| Formula | Space group | System | Theory | Remark | Result |
|---|---|---|---|---|---|
| AgIrTeO6 | P-31c, #163 | - | r2SCAN meta-GGA | - | average self-force constant of Ag 66 N/m; average self-force constant of Ir 632 N/m; average self-force constant of Te 518 N/m; average self-force constant of O 205 N/m |
| niobium monoxide | Pm-3m, #221 | - | r2SCAN meta-GGA | - | rate of change of the top mode's frequency with pressure 5.4 cm-1/GPa; γi of the highest-frequency mode 2.78; lowest mode Grüneisen parameter γi, excluding modes below 50 cm-1 -0.47; B 256 GPa |
| calcium magnesium nitride | P-3m1, #164 | holes | HSE06+SOC | - | Seebeck coefficient at room temperature and a carrier concentration of 1e+18 cm⁻³ 547 μV/K; Seebeck coefficient at room temperature and a carrier concentration of 1e+19 cm⁻³ 353 μV/K; Seebeck coefficient at room temperature and a carrier concentration of 1e+20 cm⁻³ 191 μV/K; Seebeck coefficient at room temperature and a carrier concentration of 1e+21 cm⁻³ 99 μV/K |
| CaSc2Te4 | P2/m, #10 | at a temperature of 600 K | r2SCAN+rVV10 | - | upper cut-off frequency enclosing 50% of the integrated spectral thermal conductivity κ(ω) 49 cm^-1; upper cut-off frequency enclosing 90% of the integrated spectral thermal conductivity κ(ω) 112 cm^-1 |
| tin(II) phenylphosphonate | Cc, #9 | - | r2SCAN+rVV10 and r2SCAN | - | electron Fröhlich coupling constant 3.57; electron polaron binding energy 158 meV; m*_pol (electron) 6.1 m_e; average longitudinal optical (LO) phonon energy 42 meV |
| Ag2MgF8 | P2_1/c, #14 | at a temperature of 300 K | r2SCAN meta-GGA | - | median phonon group velocity (heat-carrying modes, minimum-κ direction) 1.2 km/s; median lifetime of heat-carrying phonons along the direction of lowest thermal conductivity 5.5 ps |
| LiTl3F6 | Fm-3m | - | r2SCAN meta-GGA | - | average phonon frequency of the Li atoms 278 cm^-1; average phonon frequency of the Tl atoms 68 cm^-1; average phonon frequency of the F atoms 210 cm^-1 |
| Sc4BiS2 | Cmcm, #63 | - | r2SCAN meta-GGA | - | maximum phonon wavenumber 390 cm^-1; mean phonon frequency 203 cm^-1; Debye temperature from the mean phonon frequency 389 K; maximum phonon gap 52 cm^-1; zero-point energy 37.8 meV/atom; specific heat at constant volume at 298 K 0.351 J/(g K) |
| boron carbide | Cm, #8 | - | r2SCAN meta-GGA | - | maximum thickness-shear-mode (TSM) coupling coefficient k² 0.7 %; maximum clamped-film piezoelectric constant e31,f 0.27 C m⁻²; maximum energy harvesting figure of merit 1.0 GPa |
| Ta2Pt3S8 | Pbam, #55 | electrons | r2SCAN+SOC | The undoped crystal's own electrons and holes change the coefficient by 10 μV/K or more up to 10¹⁹ per cm³ at 900 K, and the second set's often at heavier doping and lower temperature too. Those values hang on the gap, and on giving electrons and holes the same relaxation time. r2SCAN usually makes a gap too narrow. HSE06 gives these bands a gap of 1.15 eV | Seebeck coefficient at 900 K and a carrier concentration of 1e+18 cm⁻³ -406 μV/K; Seebeck coefficient at 900 K and a carrier concentration of 1e+19 cm⁻³ -452 μV/K; Seebeck coefficient at 900 K and a carrier concentration of 1e+20 cm⁻³ -268 μV/K; Seebeck coefficient at 900 K and a carrier concentration of 1e+21 cm⁻³ -83 μV/K |
| Sr4SbNTe | Cmcm, #63 | electrons | HSE06+SOC | - | Seebeck coefficient at 600 K and a carrier concentration of 1e+18 cm⁻³ -452 μV/K; Seebeck coefficient at 600 K and a carrier concentration of 1e+19 cm⁻³ -259 μV/K; Seebeck coefficient at 600 K and a carrier concentration of 1e+20 cm⁻³ -98 μV/K |
| CuBe2GaS4 | I-42m | - | r2SCAN meta-GGA | - | static dielectric constant ε0 8 |